N-vacancy–2H complex near the interface of a Si3N4 overlayer on the polar Al0.25Ga0.75N faces, 1.4 Å inside Al0.25Ga0.75N from interface 1, where its (0001) metal face meets Si3N4 by HSE06 (remark: one site in one model; shallow levels aren't counted; the passivant doesn't stay bonded at the defect; its depth differs with its charge) -> stable charge state at the VBM of Al0.25Ga0.75N 3 e, stable charge state at the CBM of Al0.25Ga0.75N -1 e
V_O near the interfaces of SiO2 on polar-terminated Al0.25Ga0.75N, 4.7 Å deep in a-SiO2 on N-face Al0.25Ga0.75N (000-1), interface 2, 2 Si neighbours by HSE06 (remark: one site in one model; shallow levels aren't counted; its rebonding leaves an atom further out short of a bond) -> stable charge state at the VBM of Al0.25Ga0.75N 2 e, stable charge state at the CBM of Al0.25Ga0.75N 0.00 e
F-decorated V_N near the interface between Al2O3 and Al0.25Ga0.75N(0001), distance from interface 1 4.0 Å, within Al0.25Ga0.75N, (0001) Ga-face in contact with Al2O3 by HSE06 (remark: one site in one model; shallow levels aren't counted) -> stable charge state at the VBM of Al0.25Ga0.75N 2 e, stable charge state at the CBM of Al0.25Ga0.75N 0.00 e